{"formula": "Zr₅Fe₄Rh (110) surface", "sg": "P4/mmm", "case": "film thickness 8.9 Å", "xc": "MACE-MPA-0 (machine-learned potential)", "surface formation energy [J/m^2]": 1.75}
{"formula": "YNi4As2", "sg": "P42/mnm", "case": "(001) surface, 5.6 Å film", "xc": "DFT-LDA", "remark": "doubtful: it includes the strain energy of another functional's geometry", "surface formation energy [J/m^2]": 1.89}
{"formula": "NiCu", "sg": "C2/m", "case": "(001) surface, 4.2 Å film", "xc": "DFT (r2SCAN)", "remark": "doubtful: it includes the strain energy of another functional's geometry", "surface formation energy [J/m^2]": 2.02}
{"formula": "NaN3", "sg": "R-3m", "case": "(10-10) surface, 7.4 Å film", "xc": "DFT (r2SCAN)", "surface formation energy [J/m^2]": 0.49}
{"formula": "HfTiN2", "sg": "C2/m", "case": "(100) surface, 9.3 Å film", "xc": "DFT (r2SCAN)", "surface formation energy [J/m^2]": 2.82}
{"formula": "stannite Cu2HgGeTe4", "sg": "I-42m", "case": "(100) surface, 6.1 Å film", "xc": "SevenNet-l3i5 (machine-learned potential)", "surface formation energy [J/m^2]": 0.33}
{"formula": "half-Heusler NbCoGe (110) surface", "case": "film thickness 10.0 Å", "xc": "HISS", "remark": "doubtful: it includes the strain energy of another functional's geometry", "surface formation energy [J/m^2]": 2.89}
{"formula": "BaLa₂Se₃ (10-10) surface", "sg": "P-3m1", "case": "film thickness 3.8 Å", "xc": "HSE12", "remark": "doubtful: it includes the strain energy of another functional's geometry", "surface formation energy [J/m^2]": 0.98}
{"formula": "CaMn₄Ge₆ (001) surface", "sg": "I-42m", "case": "film thickness 13.1 Å", "xc": "DFT (PBEsol)", "surface formation energy [J/m^2]": 1.52}
{"formula": "TiSbTe", "sg": "Immm", "case": "(001) surface, 12.9 Å film", "xc": "PET-MAD-S 1.6 (machine-learned potential)", "surface formation energy [J/m^2]": 1.44}
{"formula": "MgCdZnS₃ (10-10) surface", "sg": "P6₃mc", "case": "film thickness 3.4 Å", "xc": "DFT (r2SCAN)", "surface formation energy [J/m^2]": 0.59}
{"formula": "Zn₂GaNO₂ (100) surface", "sg": "Cmc2₁", "case": "film thickness 14.4 Å", "xc": "hybrid DFT (HSE06)", "surface formation energy [J/m^2]": 0.82}